- CuHgSeI in Pna21: HSE06 hybrid DFT theoretical band gap 1.59 eV
- CaY5P4 in P-3m1: r2SCAN meta-GGA density 3.79 g cm⁻³, energy relative to the most stable decomposition products 29 meV atom⁻¹, crystal binding energy relative to isolated atoms 5.10 eV/atom, Fermi-level density of states 0.34 per eV per atom